DFT results

r2SCAN+rVV10 predicts that Rb3NaU3Se8 (space group C2/m) has a depth of the opposite-spin VBM below the overall VBM of 1.18 eV and a CBM offset between the two spin channels of 1.08 eV.
r²SCAN gives LaAl4Am3O12 (space group C2) a depth of the opposite-spin VBM below the overall VBM of 0.02 eV and a CBM offset between the two spin channels of 0.27 eV.
r²SCAN gives EuAlF5 (space group Immm) a depth of the opposite-spin VBM below the overall VBM of 6.57 eV and a CBM offset between the two spin channels of 0.31 eV.
r2SCAN+U predicts that KLaPuBr6 (space group P-31c) has a depth of the opposite-spin VBM below the overall VBM of 4.01 eV and a CBM offset between the two spin channels of 0.07 eV.